DFT results

vapor-phase conversion of MoO2F2 and BCl3 into MoO2ClF and BCl2F by exchange of ligands / PBE0-D3(BJ)//ωB97X-D3(BJ) (remark: not checked against measurements) / enthalpic barrier at 298 K from infinitely separated reactants along the singlet reaction path: 14.2 kJ mol⁻¹
protolysis of Pt(MeCp)Me3 with HBr in the gas phase, yielding Pt(CH3)3Br + MeCpH, MeCpH: 1-methylcyclopentadiene / PW6B95-D3(BJ)//ωB97X-D3(BJ) (remark: the same calculation in ωB97M-V missed its lab check on activation energies) / enthalpic barrier at 298 K from infinitely separated reactants along the singlet reaction path: 65.6 kJ mol⁻¹
gas-phase protolysis Ru(C2H5)Cp(CO)2 + CH3CH2OH → Ru(CH3CH2O)(C2H5)(CO)2 + CpH / ωB97M-V//ωB97X-D3(BJ) (remark: this method missed its lab check on activation energies; the saddle lies below the separated products) / enthalpic barrier at 298 K from infinitely separated reactants along the singlet reaction path: 131.8 kJ mol⁻¹
the gas-phase ligand exchange Ti(N(CH3)2)3Cp + AlCl3 → Ti(N(CH3)2)3Cl + AlCpCl2 / r²SCAN-D4//ωB97X-D3(BJ) (remark: not checked against measurements; the saddle lies below the separated products; a lower saddle may exist; a far lower saddle may exist) / enthalpic barrier at 298 K from infinitely separated reactants along the singlet reaction path: -11.3 kJ mol⁻¹
the gas-phase protolysis Sn(CH3)4 + HCOOH → Sn(HCOO)(CH3)3 + CH4 / ωB97M-V//ωB97X-D3(BJ) (remark: this method missed its lab check on activation energies) / enthalpic barrier at 298 K from infinitely separated reactants along the singlet reaction path: 98.7 kJ mol⁻¹
the gas-phase reaction CoCp2 + SiF(OSiH3)3 → CoCpF + Si(OSiH3)3(cyclo[CHCHCHCHCH]), second reactant: a molecular model of a fluoride; surface modeled: silica / r²SCAN-D4//ωB97X-D3(BJ) (remark: not checked against measurements; the saddle lies below the separated products; spin-contaminated) / doublet TS enthalpy relative to isolated reactants (T = 298 K): 155.4 kJ mol⁻¹
the gas-phase protolysis MoOCl3I + HI → MoOCl2I2 + HCl / ωB97M-V//ωB97X-D3(BJ) (remark: this method missed its lab check on activation energies) / enthalpic barrier at 298 K from infinitely separated reactants along the singlet reaction path: 51.5 kJ mol⁻¹
the gas-phase silylation MoI4 + SiH2Cl2 → Mo(SiHCl2)I3 + HI / PBE0-D3(BJ)//ωB97X-D3(BJ) (ωB97X-V for some structures) (remark: not checked against measurements) / ΔH‡ (298 K, triplet path, vs. separated reactants): 91.3 kJ mol⁻¹
gas-phase formation of Ti(NH2NH)Cl3 and CH4 from Ti(CH3)Cl3 and N2H4 by protonolysis / ωB97M-V//ωB97X-D3(BJ) (remark: this method missed its lab check on activation energies) / enthalpic barrier at 298 K from infinitely separated reactants along the singlet reaction path: 29.0 kJ mol⁻¹
gas-phase protolysis SiH(N(CH3)2)3 + CH3OH → Si(N(CH3)2)3(OCH3) + H2 / r²SCAN-D4//ωB97X-D3(BJ) (remark: the same calculation in ωB97M-V missed its lab check on activation energies) / enthalpic barrier at 298 K from infinitely separated reactants along the singlet reaction path: 110.7 kJ mol⁻¹
the gas-phase abstraction Ti(CH3)2Cp2 + NH2 → Ti(CH2)(CH3)Cp2 + NH3 / ωB97M-V//ωB97X-D3(BJ) (remark: this method missed its lab check on activation energies) / doublet TS enthalpy relative to isolated reactants (T = 298 K): 17.5 kJ mol⁻¹
gas-phase formation of SiH2IOCH2CH3 and HI from SiH2I2 and CH3CH2OH by protonolysis / PW6B95-D3(BJ)//ωB97X-D3(BJ) (remark: the same calculation in ωB97M-V missed its lab check on activation energies) / enthalpic barrier at 298 K from infinitely separated reactants along the singlet reaction path: 18.8 kJ mol⁻¹
gas-phase formation of SiHBrCl2 and HCl from SiHCl3 and HBr by protonolysis / PBE0-D3(BJ)//ωB97X-D3(BJ) (remark: the same calculation in ωB97M-V missed its lab check on activation energies) / enthalpic barrier at 298 K from infinitely separated reactants along the singlet reaction path: 136.8 kJ mol⁻¹
gas-phase reaction Hf(MeCp)2(CH3)2 + cyclo[CH2SiH2CH2SiH2] → Hf(CH2SiH2CH2SiH2(cyclo[CHCHCHCHC(CH3)]))(MeCp)(CH3)2, second reactant: a molecular model of a carbosilane ring of two Si; surface modeled: a low-k organosilicate / PBE0-D3(BJ)//ωB97X-D3(BJ) (remark: not checked against measurements; another of the model's groups binds in the highest saddle, which may lie too low; part of the path wasn't followed, so the barrier may be higher) / enthalpic barrier at 298 K from infinitely separated reactants along the singlet reaction path: 196.4 kJ mol⁻¹
gas-phase formation of AlHCl2 and CH4 from AlH(CH3)Cl and HCl by protonolysis / PW6B95-D3(BJ)//ωB97X-D3(BJ) (remark: the same calculation in ωB97M-V missed its lab check on activation energies) / enthalpic barrier at 298 K from infinitely separated reactants along the singlet reaction path: 4.0 kJ mol⁻¹
the gas-phase oxidative addition IrH(PF3)3 + SiH2Cl2 → IrH(SiH2Cl)Cl(PF3)3 / ωB97M-V//ωB97X-D3(BJ) (remark: this method missed its lab check on activation energies) / enthalpic barrier at 298 K from infinitely separated reactants along the singlet reaction path: 12.0 kJ mol⁻¹